DFT results

one-shot HSE06 on r2SCAN+rVV10 orbitals and geometries run on a free-standing (001) film of 6 cation layers cut from monoclinic (P21/c) ZrO2, at +1.5% biaxial strain, bare (remark: not checked against measurements) finished: surface energy σ (mean of both faces, relative to the equally strained crystal) = 1.50 J/m2, energy with respect to strain-free monoclinic bulk (P21/c) = 458.1 meV per cation, E_bulk(parent crystal, same strain) − E_bulk(monoclinic P21/c, unstrained) = 25.7 meV per cation
one-shot HSE06 on r2SCAN+rVV10 orbitals and geometries run on Pca2_1 HfO₂ (011) slab in vacuum (12 cation layers), polar axis c, with 1 × (OH⁻ added on the positive face and H⁺ added on the negative face) per 37 Å² cell (remark: not checked against measurements) finished: surface energy σ (mean of both faces, relative to the crystal and free H2O at 0 K) = 1.14 J/m2, energy with respect to the bulk monoclinic (P21/c) phase and isolated H₂O at 0 K = 291.6 meV per cation, ΔE_bulk of the parent phase relative to the m-phase (P21/c) = 71.9 meV per cation, reaction energy relative to the bare film per pair of charges added to the surfaces, with uptake of H₂O (negative if favorable) = -3.794 eV
LDA on r2SCAN+rVV10 geometries run on a free-standing (011) film of 12 cation layers cut from polar orthorhombic (Pca21) Hf0.5Zr0.5O2, polar axis c, Hf and Zr in alternate planes, with 1 × (F⁻ added on the positive face and O replaced by F on the negative face) per 37 Å² cell (remark: not checked against measurements) finished: surface energy σ (mean of both faces, relative to the crystal and free HF and H2O at 0 K) = 1.08 J/m2, E_rel w.r.t. bulk monoclinic P21/c, HF(g) and H₂O(g) at 0 K = 253.9 meV per cation, ΔE_bulk of the parent phase relative to the m-phase (P21/c) = 43.3 meV per cation, ΔE_vac (P+ surface minus P− surface) = 2.00 eV